HISS run on Sn on Zn's site near the interface of amorphous Al2O3 on amorphous InGaZn4O7, 0.3 Å into the amorphous InGaZn4O7 from interface 1 (remark: one site in one model; a metastable level in HSE06; the glass itself may hold the carrier; the same calculation in HSE06 missed its lab check) finished: Et − Ev (+1/0), a-InGaZn4O7 = 2.83 eV
DFT-r2SCAN run on O vacancy in the vicinity of the a-InGaZn4O7/a-HfO2 interface, in the amorphous InGaZn4O7, 6.7 Å away from interface 1 (remark: one site in one model; one charge is only metastable; a lower structure may be missing; the same calculation in HSE06 missed its lab check) finished: Et − Ev (+2/+1), a-InGaZn4O7 = 3.19 eV